r2SCAN+rVV10 run on C₁₇H₁₅BrO₄ in #2 finished: atomic volume = 10 Å3/atom